Simulation summary

Crystal; Symmetry; Theory; Formation energy from exact exchange plus RPA correlation (EXX+RPA) [eV per atom]; Atomisation energy per atom within the random phase approximation (RPA) [eV per atom]
CuAgZn2; P4/mmm; the RPA on formation and cohesion (on r2SCAN's orbitals); -0.10; 2.15
Cu7Ge; Fm-3m; the RPA on formation and cohesion (on r2SCAN's orbitals); -0.01; 3.34
CrPd2Cu; P4/mmm; the RPA on formation and cohesion (on r2SCAN's orbitals); -0.15; 3.66
Hf2Pd3Zn; P4mm; the RPA on formation and cohesion (on r2SCAN's orbitals); -0.73; 4.82